Boltzmann equation in r²SCAN+U, with Mg's mass set to 57 predicts that MgNiMnF6 (P42nm) (temperature: 300, mass of: Mg, mass: 57.0) (remark: without scattering by spins) has a Tr(κph)/3 at T = 300 K from the phonon Boltzmann equation at the r2SCAN+U level, with one atomic species assigned a different mass of 8.85 W/(m K), a phonon thermal conductivity κph in the best heat-conducting direction at 300 K with the mass of one atomic species altered (Boltzmann transport, r2SCAN with a Hubbard U correction) of 10.88 W/(m K), a lattice thermal conductivity along the least conductive direction at 300 K (BTE, r2SCAN+U, atomic mass of one element modified) of 7.84 W/(m K), a ratio of κph in the most conductive direction to that in the least conductive at 300 K with one element assigned a different mass (BTE, r2SCAN with Hubbard U) of 1.39, a mean lattice thermal conductivity κl at 300 K with all elements monoisotopic and one assigned a different mass (Boltzmann transport, r2SCAN with a Hubbard U) of 8.95 W/(m K) and a r²SCAN+U phonon BTE thermal conductivity in the a direction at 300 K with a modified mass for one atomic species of 7.84 W/(m K).

r²SCAN+U predicts that ScCm7Mo6O30 (R-3) has a G of 60 GPa and a Young's modulus of elasticity of 157 GPa.

r²SCAN with the gap of HSE06, with independent particles gives SrCa3Te4 (strontium calcium telluride) (No. 221) an imaginary part of the film's refractive index at 248 nm of 1.45 and a Re(ñ) of the film at 248 nm of 2.82.

hybrid DFT (HSE06) predicts that Ge5P6 (C2/m) has a calculated band gap of 1.25 eV.